Simulation summary

compound	space group	case	theory	energy of formation [eV]
Ba2MnO3	C2/c	neutral Mn vacancy, Mn-rich	r2SCAN+U	2.9
Tm2Ni12P7	P-6	neutral P vacancy (V_{P}), Wyckoff position 1e (2/3, 1/3, 0), P-rich conditions	DFT-r2SCAN	1.8
NdPO4	P21/c	neutral Nd vacancy (V_{Nd}), Nd-rich chemical potentials	DFT-r2SCAN	16.6
LuCo2Ge2	I4/mmm	neutral Co vacancy, Co-rich	DFT-r2SCAN	0.5